Calculated properties

[DFT (r2SCAN)] CaRuF5 in C2/c: nearest-neighbour Ru–F distance = 1.96 angstrom, nearest-neighbour Ca–F distance = 2.20 angstrom
[r2SCAN+rVV10] GeSeS in P2_1/c: nearest-neighbour Ge–S distance = 2.22 angstrom, nearest-neighbour Ge–Se distance = 2.37 angstrom
[DFT (r2SCAN)] intermetallic PrAgPb in P6_3mc: nearest-neighbour Ag–Pb distance = 2.90 angstrom, nearest-neighbour Pr–Ag distance = 3.19 angstrom
[DFT (r2SCAN)] intermetallic SrPdAl6 in P4/mmm: nearest-neighbour Pd–Al distance = 2.58 angstrom, shortest Al–Al distance = 2.59 angstrom, nearest-neighbour Sr–Al distance = 3.33 angstrom
[DFT (r2SCAN)] Na2Cu2TeSe in P-6m2: nearest-neighbour Cu–Se distance = 2.46 angstrom, nearest-neighbour Cu–Te distance = 2.46 angstrom, nearest-neighbour Na–Se distance = 3.17 angstrom
[r2SCAN+rVV10] cesium thallium bromide (Cs2TlBr3) in C2/m: nearest-neighbour Tl–Br distance = 3.37 angstrom, nearest-neighbour Cs–Br distance = 3.50 angstrom
[r2SCAN+rVV10] AuAmBr6 in C2/m: nearest-neighbour Au–Br distance = 2.49 angstrom, nearest-neighbour Am–Br distance = 2.73 angstrom
[DFT (r2SCAN)] intermetallic NbPd2Cu in I4/mmm: nearest-neighbour Nb–Cu distance = 2.74 angstrom, shortest Pd–Pd distance = 2.74 angstrom
[r2SCAN+rVV10] LaAuSe in P4/nmm: shortest Au–Au distance = 2.98 angstrom, nearest-neighbour La–Se distance = 3.06 angstrom
[r2SCAN+rVV10] strontium calcium bromide (SrCa3Br8) in R-3m: nearest-neighbour Ca–Br distance = 2.90 angstrom, nearest-neighbour Sr–Br distance = 3.02 angstrom
[DFT (r2SCAN)] Ag14AuZn in Amm2: shortest Ag–Ag distance = 2.85 angstrom, nearest-neighbour Ag–Zn distance = 2.87 angstrom, nearest-neighbour Au–Zn distance = 2.88 angstrom
[r2SCAN+U] InPuF6 in Fm-3m: nearest-neighbour In–F distance = 2.08 angstrom, nearest-neighbour Pu–F distance = 2.29 angstrom
[DFT (r2SCAN)] KCmMo2O8 in I-4: nearest-neighbour Mo–O distance = 1.77 angstrom, Cm–O nearest-neighbor distance = 2.47 angstrom, nearest-neighbour K–O distance = 2.64 angstrom
[DFT (r2SCAN)] intermetallic Y6Zn2Sn in Immm: shortest Zn–Zn distance = 2.51 angstrom, nearest-neighbour Y–Zn distance = 2.87 angstrom, nearest-neighbour Y–Sn distance = 3.15 angstrom
[DFT (r2SCAN)] intermetallic ThCu4Al8 in I4/mmm: shortest Cu–Cu distance = 2.56 angstrom, nearest-neighbour Cu–Al distance = 2.57 angstrom, shortest Al–Al distance = 2.65 angstrom, nearest-neighbour Th–Al distance = 3.10 angstrom
[DFT (r2SCAN)] intermetallic La2ZnIn in Fm-3m: nearest-neighbour La–In distance = 3.36 angstrom, nearest-neighbour La–Zn distance = 3.36 angstrom
[DFT (r2SCAN)] intermetallic Eu3Ga2 in C2/c: shortest Ga–Ga distance = 2.53 angstrom, nearest-neighbour Eu–Ga distance = 3.12 angstrom
[DFT (r2SCAN)] intermetallic BaAg3 in Pnma: shortest Ag–Ag distance = 2.82 angstrom, nearest-neighbour Ba–Ag distance = 3.29 angstrom
[DFT (r2SCAN)] intermetallic CaLa6Zn2 in C2/m: nearest-neighbour Ca–Zn distance = 3.18 angstrom, nearest-neighbour La–Zn distance = 3.18 angstrom
[DFT (r2SCAN)] intermetallic Pd3AuSn in C2/c: nearest-neighbour Pd–Sn distance = 2.75 angstrom, nearest-neighbour Pd–Au distance = 2.77 angstrom
[DFT (r2SCAN)] rubidium palladium oxide (Rb3Pd2O4) in Cmcm: nearest-neighbour Pd–O distance = 2.00 angstrom, nearest-neighbour Rb–O distance = 2.76 angstrom
[DFT (r2SCAN)] rubidium zirconium fluoride (Rb3ZrF8) in I-42m: nearest-neighbour Zr–F distance = 2.07 angstrom, nearest-neighbour Rb–F distance = 2.77 angstrom
[DFT (r2SCAN)] KCaBO3 in P63/mmc: nearest-neighbour B–O distance = 1.39 angstrom, nearest-neighbour Ca–O distance = 2.36 angstrom, nearest-neighbour K–O distance = 2.74 angstrom
[DFT (r2SCAN)] intermetallic BaCo2Ga3 in Cmcm: nearest-neighbour Co–Ga distance = 2.47 angstrom, nearest-neighbour Ba–Ga distance = 3.33 angstrom